First-principles data

Formula & Symmetry & Method & Remark & Formation energy per atom [eV per atom] & experiment \\
\hline
BN (boron nitride) & Fmm2 & LDA & - & -1.55 & BN (phase not stated): formation enthalpy = -254.4 kJ/mol (298 K) \\
In$_3$Ga$_2$PAs$_4$ & R3m & TPSS & doubtful: it includes the strain energy of another functional's geometry & -0.23 & - \\
Hf$_4$Sn$_2$SiGeO$_{16}$ & P$\bar{4}$m2 & r²SCAN & - & -2.89 & - \\
CoGe & P63/mmc & PBEsol & doubtful: it includes the strain energy of another functional's geometry & -0.14 & - \\